DFT results

| crystal | space group | system | theory | remark | result |
|---|---|---|---|---|---|
| orthorhombic Sn₂Cs₂Cl₅I | Amm2 | (001) biaxial strain, ε = +2% | DFT (PBEsol) | without LO-TO splitting | highest optical phonon frequency at Γ 245 cm⁻¹ |
| tetragonal Al₂SiS | I4̄2d | - | TASK | - | CBM effective mass 0.33 m₀ |
| rhombohedral Zn₃Pb₂Se₃Te₂ | R3m | - | DFT (PBEsol) | - | E_form -0.4 eV/atom |
| monoclinic AuAgLi₂S₂ | C2/m | - | r2SCAN+D3(BJ)-ATM | - | static k value 9 |